(0001)-oriented AlN with three-quarters of a monolayer of fluorine atoms, referenced to the topmost aluminum layer, surface Al atom (bonded to F and 3 N; 1.8 Å below the adsorbate-free surface's top heavy atom) beside reacted ZnEt2 (split into C2H5Zn (on F) and C2H5 (on Al)), coverage 1.00 per nm² by r2SCAN ΔSCF on r2SCAN+rVV10 geometries (remark: its lab check passed, but had no case like this; the slab has an unscreened polarization field; other products may be lower) → core-hole screening contribution to the Al 2p3/2 BE shift relative to the substrate signal 0.31 eV